Simulation summary

| crystal | symmetry | case | theory | remark | mean electron mass [m_e] |
|---|---|---|---|---|---|
| CO2 | C2/c | at 6 GPa | EV93 | doubtful | 0.85 |
| C4H5N2O3P | P21/c, monoclinic | at a pressure of 1 GPa | HSE06+D3(BJ) | - | 2.35 |
| 3R-AgInO2 | - | +2.4% [11-20]/[0001] shear strain | BLYP+D3 | - | 0.28 |
| CsAlS2 | C2/c, monoclinic | - | AM05 | - | 0.33 |